| formula | case | functional | remark | initial-state In 1s binding energy relative to the average for indium in the defect-free film [eV] | initial-state contribution to the In 1s binding energy shift, referenced to the same atom with no defect present [eV] |
|---|---|---|---|---|---|
| a-InGaZnO4 obtained at a quenching rate of 270 K ps⁻¹ | In atom (bonded to 5 O; to 6 O without the defect; 3.68 Å from the defect) at an O vacancy holding one H (charge -1; as H on metal; the missing O was bonded to 2 In and 2 Zn; nearest metals Zn at 1.9 Å, In at 2.0 Å, In at 2.5 Å, Zn at 2.8 Å and In at 3.5 Å) | DFT-r2SCAN | not checked against measurements; a learned potential made the glass; metals trap two of the electrons, and in HSE06 such forms are almost never as stable as charge +1; includes a lasting rearrangement of the glass; without the cell's charged background, about 0.2 eV higher per unit of positive charge; with the core hole its sign may differ | 0.44 | -0.05 |